Simulation summary

Within LAK, Sr2HfTiO6 (C2/m) is found to have a CBM effective mass of 0.85 mₑ. C3Si (P-4m2) was studied in GGA-PBEsol, where its elastic stiffness constant C33 equals 680.8 GPa, its elastic stiffness constant C44 equals 308.8 GPa, its Poisson's ratio from the Hill-averaged bulk and shear moduli equals 0.150, its hardness (Vickers, empirical estimate) equals 39.85 GPa, its speed of sound (longitudinal, polycrystalline) equals 13.83 km/s and its transverse wave speed cT in a polycrystalline solid equals 8.877 km/s.